- ordered FrBr0.2Cl0.2I0.6 [P1], P1 ordering, 40% unlike pairs: PBEsol relative energy vs. the Cm ordering with 37% heteroatomic pairs 0.040 meV atom⁻¹
- InAl2B2As5 [P1], P1 order with 63% unlike pairs: WC (remark: doubtful: it includes the strain energy of another functional's geometry) relative energy vs. the Cm ordering with 37% heteroatomic pairs -20.14 meV atom⁻¹